Computed values

We ran r2SCAN with HSE06 band edges on Eu$_{Na}$ in U$_3$CdNa$_4$N$_8$ (R$\bar{3}$m, No. 166) (Wyckoff position 3a (0, 0, 0)) (remark: further charges may be stable) and found that its unpaired-spin count for q = +2 is 6, its unpaired-spin count for q = +1 is 7 and its unpaired-spin count for q = 0 is 8.
When the D022 hafnium trialuminide(101) surface (I4/mmm, No. 139) (Al-terminated, with Al and Hf beneath) is calculated with r²SCAN, the work function Φ is 4.16 eV.
We ran r2SCAN with HSE06 band edges on Al vacancy in AlTaO4 (Pbcn) and found that its E(0/3+) - E$_{VBM}$ is 0.86 eV and its E$_{CBM}$ - E(0/3+) is 4.10 eV.
We ran r2SCAN+rVV10 with HSE06 band edges on Va$_{Ag}$ in AgCaSbTe$_3$ (P2$_1$/m, No. 11) (at the defect's most favorable μ limit) and found that its formation energy (E$_F$ = E$_g$/2) is 0.18 eV.